DFT results

## amorphous InGaZnO4 (cooled at 270 K/ps), O atom (bonded to 1 In, 1 Ga and 1 Zn; to 2 In, 1 Ga and 1 Zn without the defect; 2.51 Å from the defect) at an O vacancy holding one H (charge -1; as H on metal; the missing O was bonded to 2 In and 2 Ga; nearest metals Ga at 1.8 Å, Ga at 2.3 Å, In at 2.5 Å, Zn at 3.4 Å and In at 3.5 Å)
HSE06 on r2SCAN geometries results
remark: such values missed their lab check; a learned potential made the glass; the structure isn't a minimum in HSE06; it may ionize in a larger cell; metals trap two of the electrons, and in HSE06 such forms are almost never as stable as charge +1; includes a lasting rearrangement of the glass
¹⁷O quadrupole coupling C_Q (eQV_zz/h): 6.02 MHz